## RuCuAl₄ [P2₁/m, no. 11]
DFT-r2SCAN results
near-Fermi-level density of states (DOS, window half-width ≈ 0.4 eV): 0.386 states/eV per atom

## AgInPBr [P2/m, no. 10], under 1.5 GPa pressure
DFT-r2SCAN results
near-Fermi-level density of states (DOS, window half-width ≈ 0.4 eV): 0.229 states/eV per atom

## Ta₂Si₂CGe₃ [Cmm2, no. 35], under 8 GPa pressure
DFT (LDA) results
near-Fermi-level density of states (DOS, window half-width ≈ 0.4 eV): 0.398 states/eV per atom

## Li2FeSe3 [Cm]
DFT-PBE results
near-Fermi-level density of states (DOS, window half-width ≈ 0.4 eV): 0.498 states/eV per atom
maximum spin magnetic moment on a single atom: 2.444 Bohr magnetons

## ordered Zr₁.₅Ti₀.₅N [Pm, no. 6]
DFT-r2SCAN results
near-Fermi-level density of states (DOS, window half-width ≈ 0.4 eV): 0.475 states/eV per atom

## FeSb₂ (iron diantimonide) [Pa3̄, no. 205]
rVV10 results
near-Fermi-level density of states (DOS, window half-width ≈ 0.4 eV): 1.142 states/eV per atom
electron spin polarization in an energy window around EF: -57.74 %
maximum spin magnetic moment on a single atom: 1.790 Bohr magnetons
total energy with respect to the Pnnm structure: 167.6 meV/atom

## La2Ta2O9 [C2/m]
DFT-PBE results
remark: doubtful
near-Fermi-level density of states (DOS, window half-width ≈ 0.4 eV): 0.116 states/eV per atom

## vanadium dioxide(R), alternating spin-up and spin-down (001) planes
DFT-r2SCAN results
near-Fermi-level density of states (DOS, window half-width ≈ 0.4 eV): 0.704 states/eV per atom
maximum spin magnetic moment on a single atom: 0.734 Bohr magnetons